Simulation summary

## solid Cu(C9H27Si4)(C5H8N2) (C9H27Si4 has SMILES C[Si](C)(C)[Si-]([Si](C)(C)C)[Si](C)(C)C, C5H8N2 has SMILES Cn1[c-][n+](C)cc1), molecular crystal, space group C2/c, 4 formula units per primitive cell
r²SCAN-D4//rev-vdW-DF2 results
remark: the same calculation in rev-vdW-DF2 missed its lab check on differences between like compounds
static sublimation energy (no vibrations): 129.8 kJ/mol
sublimation enthalpy at 298 K (estimated as the static energy minus 2RT): 124.9 kJ/mol
D4 dispersion part of the static sublimation energy: 83.4 kJ/mol

## amorphous In-Zn-O with In:Zn = 1:1, O atom (bonded to 3 In and 1 Zn; 3.77 Å from the defect) at interstitial H (charge -1; as a hydroxyl; nearest metals Zn at 2.3 Å, In at 2.5 Å, In at 2.6 Å, In at 2.8 Å and In at 2.8 Å)
r2SCAN results
remark: not checked against measurements; a learned potential made the glass; metals trap two of the electrons, and in HSE06 such forms are almost never as stable as charge +1; includes a lasting rearrangement of the glass; without the cell's charged background, about 0.2 eV higher per unit of positive charge; with the core hole its sign may differ
initial-state O 1s binding-energy shift (relative to its element's mean in the defect-free film): 0.20 eV
initial-state O 1s binding-energy shift (relative to the same atom without the defect): -0.06 eV